Calculated properties

With MACE-MPA-0 (machine-learned potential), we obtain for the lanthanum bismuth aluminum oxide LaBiAl2O6 (R3, no. 146) (+3% biaxial strain in (0001), no Poisson relaxation) an energy relative to the unstrained cell of 25.35 meV/atom and a mean in-plane stress, positive in tension of 11.17 GPa. Calculations on the gallium aluminum nitride GaAlN2 (R3m, no. 160) (+1% uniaxial deformation along [11-20], cell otherwise fixed) with PET-OMat-S (machine-learned potential) yield an energy relative to the unstrained cell of 1.300 meV/atom and a uniaxial stress, positive in tension of 3.619 GPa. With B3LYP, we obtain for the calcium tin sulfide CaSnS2 (P4/mmm, no. 123) (-3% biaxial strain parallel to (001)) an energy relative to the unstrained cell of 21.64 meV/atom and a mean in-plane stress, positive in tension of -4.745 GPa. Calculations on InAl3P3Sb (Pmm2, no. 25) (+3% biaxial strain parallel to (001)) with r2SCAN-L yield an energy relative to the unstrained cell of 13.11 meV/atom and a mean in-plane stress, positive in tension of 3.003 GPa. With CHGNet 0.3.0 (machine-learned potential), we obtain for Co4AlIn2Ge (Pmmm) (+4.5% biaxial strain in the (001) plane, other dimensions held) an energy relative to the unstrained cell of 46.69 meV/atom and a mean in-plane stress, positive in tension of 11.16 GPa. With DFT-r2SCAN, we obtain for AlN (R3m) (+0.8% uniaxial strain along [0001]) an energy relative to the unstrained cell of 0.846 meV/atom and a uniaxial stress, positive in tension of 3.353 GPa. With DFT-PBEsol, we obtain for SrCO3 (strontium carbonate) (R3m, no. 160) (uniaxial strain ∥ [0001]: -0.75%) an energy relative to the unstrained cell of 0.142 meV/atom and a uniaxial stress, positive in tension of -0.322 GPa. With PET-OMat-S (machine-learned potential), we obtain for Al3PAsSb (C222, no. 21) (uniaxial strain ∥ [010]: -2%) an energy relative to the unstrained cell of 1.996 meV/atom and a uniaxial stress, positive in tension of -1.236 GPa. With DFT (LDA), we obtain for tetradymite-type Sb2SeTe2 (R-3m, no. 166) ([1-100]–[0001] shear strain: +2.25%) an energy relative to the unstrained cell of 1.264 meV/atom and a shear stress of 0.583 GPa. Calculations on AgGaSe2O8 (C2/m, no. 12) (-1% biaxial strain parallel to (001)) with MACE-MPA-0 (machine-learned potential) yield an energy relative to the unstrained cell of 1.095 meV/atom and a mean in-plane stress, positive in tension of -1.168 GPa. With PET-OMAD-S (machine-learned potential), we obtain for rock-salt NaCl (Fm-3m) (+2.4% biaxial strain in the (110) plane) an energy relative to the unstrained cell of 3.762 meV/atom and a mean in-plane stress, positive in tension of 1.104 GPa. Calculations on Ba5SSe4 (Immm, no. 71) (uniaxial strain ∥ [010]: +2.4%) with PET-OMat-S (machine-learned potential) yield an energy relative to the unstrained cell of 4.467 meV/atom and a uniaxial stress, positive in tension of 1.556 GPa. Calculations on α-tungsten trioxide (P4/ncc, no. 130) (uniaxial strain ∥ [110]: -1.5%) with PET-OMAD-S (machine-learned potential) yield an energy relative to the unstrained cell of 2.247 meV/atom and a uniaxial stress, positive in tension of -3.610 GPa. With r2SCAN+rVV10, we obtain for Sr4ZnCdBi4 (Cm) (+2.4% biaxial strain in the (001) plane) an energy relative to the unstrained cell of 7.281 meV/atom and a mean in-plane stress, positive in tension of 1.444 GPa. With MACE-MPA-0 (machine-learned potential), we obtain for TaNiSi (F-43m) (-2% biaxial strain in the (001) plane) an energy relative to the unstrained cell of 12.78 meV/atom and a mean in-plane stress, positive in tension of -6.872 GPa. With DFT (LDA), we obtain for 3C-SiC (F-43m) (+2.25% shear strain between [110] and [001]) an energy relative to the unstrained cell of 4.080 meV/atom and a shear stress of 5.665 GPa. Calculations on Sr2CdO3 (Imm2) (+2.4% biaxial strain in the (001) plane) with AM05 yield an energy relative to the unstrained cell of 10.43 meV/atom and a mean in-plane stress, positive in tension of 4.257 GPa. Calculations on BaScGeF (P4/nmm, no. 129) (-1% biaxial strain parallel to (110)) with DFT-r2SCAN yield an energy relative to the unstrained cell of 1.352 meV/atom and a mean in-plane stress, positive in tension of -0.866 GPa. Calculations on TeO3 (R-3c) (-4.5% biaxial strain in the (11-20) plane) with r2SCAN+D3(BJ) yield an energy relative to the unstrained cell of 55.69 meV/atom and a mean in-plane stress, positive in tension of -18.72 GPa. With GFN1-xTB (tight binding), we obtain for CV2 (P-3m1, no. 164) (uniaxial strain ∥ [0001]: +3%) an energy relative to the unstrained cell of 6.505 meV/atom and a uniaxial stress, positive in tension of 5.175 GPa. Calculations on NaSr2AcTe2Se2 (P2/m, no. 10) (uniaxial strain ∥ [010]: +2%) with DFT-r2SCAN yield an energy relative to the unstrained cell of 2.503 meV/atom and a uniaxial stress, positive in tension of 1.182 GPa. Calculations on Li6S2Se (I4/mmm, no. 139) (+1.5% biaxial strain in (001), no Poisson relaxation) with PET-OMAD-S+D3(BJ) (machine-learned potential) yield an energy relative to the unstrained cell of 2.149 meV/atom and a mean in-plane stress, positive in tension of 1.478 GPa. With r2SCAN+rVV10, we obtain for FrBiBr6 (R-3) (+2.25% biaxial strain in the (11-20) plane) an energy relative to the unstrained cell of 2.808 meV/atom and a mean in-plane stress, positive in tension of 0.525 GPa. With BEEF-vdW, we obtain for rhombohedral Sb2Te3 (R-3m) (+3.6% shear strain between [11-20] and [0001]) an energy relative to the unstrained cell of 1.980 meV/atom and a shear stress of 0.494 GPa.